DFT results

monoclinic C2 F6 S1 (P21/m) by r²SCAN+D3(BJ) -> minimum first-shell distance around F 1.349 angstrom, longest F–neighbour distance in the first coordination sphere 1.571 angstrom
trigonal Cd1 F6 Na1 Rb1 (P312), +4.5% [11-20]/[0001] shear strain by DFT-r2SCAN (remark: doubtful: two programs disagree under PBEsol) -> minimum first-shell distance around F 2.052 angstrom